Calculated properties

formula; space group; case; method; remark; result
ordered In0.75Ga0.25N; P-43m, cubic; (110) in-plane biaxial strain of +3.6%, no out-of-plane cell relaxation; PET-OMat-S+D3(BJ) (machine-learned potential); -; "elastic strain energy 35.40 meV/atom; average in-plane stress (tensile positive) 9.984 GPa"
AlInGa6Sb8; F-43m; +2% biaxial strain in the (110) plane; GGA-PBE; -; "elastic strain energy 6.711 meV/atom; average in-plane stress (tensile positive) 1.786 GPa"
SnSb2Te4; R-3m, rhombohedral; uniaxially strained by -1.2% along [11-20]; rev-vdW-DF2; -; "elastic strain energy 0.749 meV/atom; uniaxial stress σ (positive in tension) -0.616 GPa"
TaW2; Fmmm, orthorhombic; -0.75% equibiaxial strain in (001); EAM (force field); -; "elastic strain energy 2.774 meV/atom; average in-plane stress (tensile positive) -3.657 GPa"
MgPt3N3F3; Pm; -3% biaxial strain in the (001) plane; PET-MAD-S 1.6 (machine-learned potential); -; "elastic strain energy 28.66 meV/atom; average in-plane stress (tensile positive) -10.72 GPa"
ordered Zr0.4Ti0.6N; R-3m, rhombohedral; ε = +2% along [1-100], all other strain components zero; PET-OMat-S (machine-learned potential); -; "elastic strain energy 5.362 meV/atom; uniaxial stress σ (positive in tension) 7.911 GPa"
ordered In0.5Ga0.5FeO3; P-3m1, trigonal; +1.5% equibiaxial strain in (10-10); MACE-MPA-0 (machine-learned potential); -; "elastic strain energy 2.707 meV/atom; average in-plane stress (tensile positive) 2.447 GPa"
Cd5HgSe6; Cm, monoclinic; uniaxially strained by -1.2% along [100]; Stillinger-Weber (force field); -; "elastic strain energy 0.947 meV/atom; uniaxial stress σ (positive in tension) -0.909 GPa"
rutile NiF2; P42/mnm; +3% biaxial strain in the (001) plane; GGA-PBEsol; doubtful; "elastic strain energy 6.342 meV/atom; average in-plane stress (tensile positive) 3.332 GPa"
stannite Cu2MnSnS4; -; +0.75% equibiaxial strain in (001); PET-OMat-S (machine-learned potential); -; "elastic strain energy 0.525 meV/atom; average in-plane stress (tensile positive) 0.542 GPa"
Ga2AlAs3; P3m1, trigonal; +2.4% equibiaxial strain in (0001); GFN1-xTB (tight binding); -; "elastic strain energy 10.03 meV/atom; average in-plane stress (tensile positive) 2.740 GPa"
CeFeCoGe2; I-4m2; -1% biaxial strain in the (001) plane; PET-OMat-S (machine-learned potential); -; "elastic strain energy 2.229 meV/atom; average in-plane stress (tensile positive) -2.168 GPa"